| Crystal | Space group | Case | Theory | Remark | Result |
|---|---|---|---|---|---|
| MnHfF6 | Fm-3m | - | PBEsol+DMFT | - | long-time d-shell moment in the paramagnet (maximum over sites) 4.915 μB; maximum equal-time d-shell moment 4.923 μB |
| CoPtNi3Al5 | P4mm | Co_Al^× (site 5 of 5), 40-site supercell | PBEsol+DMFT | - | long-time d-shell moment in the paramagnet (maximum over sites) 1.485 μB; maximum equal-time d-shell moment 1.803 μB |
| Zr2VPdN | P4/mmm | - | PBEsol+DMFT | - | long-time d-shell moment in the paramagnet (maximum over sites) 0.937 μB; maximum equal-time d-shell moment 2.013 μB |
| RuIr2Co | I4/mmm | (1 0 0) facet, 3.7 Å slab | PBEsol+DMFT | - | long-time d-shell moment in the paramagnet (maximum over sites) 0.932 μB; maximum equal-time d-shell moment 1.678 μB; quasiparticle mass enhancement 1.760 |
| Ta3W3Mo | Cm | Re_W (site 1 of 3), 1-in-12 replacement | PBEsol+DMFT | - | long-time d-shell moment in the paramagnet (maximum over sites) 0.069 μB; maximum equal-time d-shell moment 1.741 μB |
| Heusler NbCo2Al | - | - | PBEsol+DMFT | - | long-time d-shell moment in the paramagnet (maximum over sites) 0.575 μB; maximum equal-time d-shell moment 1.708 μB |
| Fe3Ge | Fm-3m | In substituting for Fe (next to 4 Fe and 4 Ge), 8.33% In | PBEsol+DMFT | - | long-time d-shell moment in the paramagnet (maximum over sites) 2.317 μB; maximum equal-time d-shell moment 2.574 μB |
| Ir3Co4Pt | P4mm | - | PBEsol+DMFT | - | long-time d-shell moment in the paramagnet (maximum over sites) 1.345 μB; maximum equal-time d-shell moment 1.788 μB; quasiparticle mass enhancement 2.454 |
| Ba3HfFe2O9 | P-3m1 | - | PBEsol+DMFT | - | long-time d-shell moment in the paramagnet (maximum over sites) 3.881 μB; maximum equal-time d-shell moment 4.028 μB |
| delafossite CuAlO2 | R-3m | Pd substituting for Cu, 1 in 16 | PBEsol+DMFT | - | long-time d-shell moment in the paramagnet (maximum over sites) 0.438 μB; maximum equal-time d-shell moment 0.815 μB |
| Ni3N | P6322 | neutral N vacancy, 24-atom cell | PBEsol+DMFT | - | long-time d-shell moment in the paramagnet (maximum over sites) 0.271 μB; maximum equal-time d-shell moment 1.080 μB |
| Ba2LaRuO6 | R-3 | Ti substituting for La, 1 in 4 | PBEsol+DMFT | not the ground state | long-time d-shell moment in the paramagnet (maximum over sites) 2.380 μB; maximum equal-time d-shell moment 2.696 μB |
| TaMn4Al3 | P4/mmm | Ti_Ta, 1-in-4 replacement | PBEsol+DMFT | - | long-time d-shell moment in the paramagnet (maximum over sites) 2.525 μB; maximum equal-time d-shell moment 2.924 μB |
| Cu3Au-type CrPt3 | - | - | PBEsol+DMFT | - | long-time d-shell moment in the paramagnet (maximum over sites) 3.505 μB; maximum equal-time d-shell moment 3.754 μB |
| rock-salt zirconium nitride | Fm-3m | Cr_Zr, x_Cr = 6.25% | PBEsol+DMFT | - | long-time d-shell moment in the paramagnet (maximum over sites) 2.586 μB; maximum equal-time d-shell moment 2.849 μB |
| TiSn2PtSe8 | P3m1 | Vac_Sn^× (site 2 of 2), 36-site supercell | PBEsol+DMFT | - | long-time d-shell moment in the paramagnet (maximum over sites) 0.060 μB; maximum equal-time d-shell moment 1.440 μB |